MeCp–SiCl2 bond cleavage in adsorbed cyclo[C(CH3)(SiCl2)CHCHCHCH] on Si-terminated PtSi(011) (both fragments adsorbed, axes b < a < c) / r2SCAN+rVV10//rev-vdW-DF2 (remark: not checked against measurements) / ΔE of reaction with adsorbates at infinite separation 0.50 eV